First-principles data

compound	space group	system	method	remark	result
CaIrGaAl	R3m	(11-20) surface, 12.8 Å film	r2SCAN+SOC	doubtful: it includes the strain energy of another functional's geometry	surface energy 1.33 J/m2
(110)-oriented tetragonal Ti₃NbHfC₅ surface	I4mm, #107	6.6 Å thick	HSE12s	-	calculated band gap 0.00 eV
211 MAX phase AlV₂C	-	bromine substituting for carbon (Br_C), 1 in every 8 substituted	MACE-MPA-0 (machine-learned potential)	-	substitution energy 4.84 eV
orthorhombic Pt₂NiCo₅	Amm2, #38	-	r2SCAN meta-GGA	-	density of states within about 0.4 eV of the Fermi level 0.864 states/eV per atom; spin polarisation near the Fermi level -67.74 %; largest spin moment on one atom 2.048 μB; energy of mixing from Co5Pt3 and Co5Ni3 in the Cmmm structure 2.763 meV/atom